Calculated properties

formula & space group & case & method & remark & result \\
\hline
Cs$_{2}$Li$_{2}$HfSe$_{4}$ & C222 & - & DFT-PBEsol & - & static dielectric constant 8.8 \\
PtTe$_{5}$ & P$\bar{1}$ & - & r2SCAN+SOC & - & computed band gap 0.00 eV \\
BeAg2GeTe4 & I-42m & - & DFT-HSE06 & - & volume 28.8 Å³ per atom \\
Sr$_{2}$CaSbBr$_{2}$Cl & P4/mmm & - & PET-OMAD-S (machine-learned potential) & - & bulk modulus 31 GPa \\
CoPSe & Pmn2$_{1}$ & - & r2SCAN+rVV10 & - & formation energy -0.49 eV per atom \\
ScAg$_{5}$ & F$\bar{4}$3m & - & DFT (LDA) & - & volume 17.4 Å³ per atom \\
LiScAlBiO$_{6}$ & R3 & -3% uniaxial strain along [1-100] & AM05 & - & energy relative to the unstrained cell 5.778 meV/atom; uniaxial stress, positive in tension -5.526 GPa \\
HfPtSSe$_{3}$ & P3m1 & - & DFT (LDA) & - & formation energy -0.96 eV per atom \\
HfPtSe2Te2 & C2/m & - & vdW-DF2 & - & density of states within about 0.4 eV of the Fermi level 0.299 states/eV per atom \\
CuAg$_{4}$Sn & C2/m & - & DFT-PBEsol & without LO-TO splitting & highest zone-center phonon frequency 181 cm⁻¹ \\
CaLaPdCu & Amm2 & - & DFT-PBEsol & without LO-TO splitting & highest zone-center phonon frequency 183 cm⁻¹ \\
ScAlN2 & R-3m & at 5 GPa & PET-OMAD-S (machine-learned potential) & - & lowest optical phonon at the zone centre (negative if imaginary) 225.5 cm⁻¹; mean lattice thermal conductivity at 300 K 28.26 W/(m K); lattice thermal conductivity across the c axis at 300 K 29.00 W/(m K); lattice thermal conductivity along the c axis at 300 K 26.78 W/(m K); mean lattice thermal conductivity at 300 K with a single isotope of each element 28.26 W/(m K) \\
rhombohedral GdOF & - & - & r2SCANh & - & net magnetic moment 2.33 μB per atom \\
SbB$_{3}$As$_{4}$ & P$\bar{4}$m2 & - & BEEF-vdW & without LO-TO splitting & highest zone-center phonon frequency 702 cm⁻¹ \\
Pb3ZnSn2Te6 & Amm2 & - & DFT-HSE06 & - & volume 32.6 Å³ per atom \\
Sn2SSeTe2 & P3m1 & +1% biaxial strain in the (0001) plane & r2SCAN+D3(BJ) & - & lattice constant a 3.979 Å; lattice constant c 12.36 Å; density 5.917 g/cm³; mean distance to the nearest neighbour 2.786 Å; shortest distance from S to its first shell of neighbours 2.687 Å; longest distance from S to its first shell of neighbours 2.687 Å \\
SiSSe & Ima2 & +1% biaxial strain in the (010) plane & SCAN+rVV10 & doubtful: it relaxed to a cell whose proportions differ from the given one's by over 8% & volume 26.6 Å³ per atom \\
In$_{4}$SnO$_{8}$ & C2/m & - & DFT-PBEsol & - & mean electron effective mass 0.21 electron masses \\
rock-salt SrO & Fm$\bar{3}$m & +0.75% uniaxial strain along [001] & DFT (LDA) & - & energy relative to the unstrained cell 0.539 meV/atom; uniaxial stress, positive in tension 1.376 GPa \\
Re$_{2}$MoS$_{5}$Te & P3m1 & - & r2SCAN+D3(BJ) & - & density of states within about 0.2 eV of the Fermi level 0.417 states/eV per atom; spin polarisation near the Fermi level 20.74 %; largest spin moment on one atom 0.739 μB \\
Zr$_{4}$Ta$_{4}$SiGe$_{3}$ & I4mm & - & PET-OMat-S (machine-learned potential) & - & formation energy -0.65 eV per atom \\
KNaCaSn & F$\bar{4}$3m & - & PET-MAD-S 1.6 (machine-learned potential) & - & formation energy -0.38 eV per atom \\
V$_{6}$WGe & Pm$\bar{3}$ & - & WC & - & density of states within about 0.2 eV of the Fermi level 0.836 states/eV per atom \\
Sc$_{2}$ZrIn & P4/mmm & +1% biaxial strain in the (001) plane & DFT-r2SCAN & - & lowest optical phonon at the zone centre (negative if imaginary) 111.2 cm⁻¹ \\
TiOsAl$_{2}$ & F$\bar{4}$3m & - & DFT-r2SCAN & - & hole mass (harmonic mean over directions) 0.546 m_e \\
GdAgGa2Al & I-4m2 & - & DFT-PBEsol & without LO-TO splitting & highest zone-center phonon frequency 270 cm⁻¹ \\
Ca$_{3}$PbF$_{8}$ & Pm$\bar{3}$m & - & DFT-HSE06 & - & volume 14.6 Å³ per atom \\
Cs4H3F & I4/mmm & - & r2SCAN+SOC & - & formation energy -0.91 eV per atom \\
WGe$_{2}$ & I4/mmm & - & OFR2 & - & volume 15.0 Å³ per atom \\
Ag$_{3}$AuTeSe & R3 & -1.6% biaxial strain in the (0001) plane & DFT-r2SCAN & without LO-TO splitting & highest zone-center phonon frequency 191 cm⁻¹ \\
CdHg$_{2}$Se$_{3}$ & Cmc2$_{1}$ & - & DFT-r2SCAN & - & formation energy -0.42 eV per atom \\
GaAlNP & Cc & - & DFT-PBEsol & - & bulk modulus 127 GPa \\